Simulation summary

ordered AlP0.75As0.25 [R3m, no. 160] / PET-MAD-S 1.6 (machine-learned potential) (remark: without LO-TO splitting) / maximum zone-center phonon frequency (no LO-TO splitting): 466 cm^-1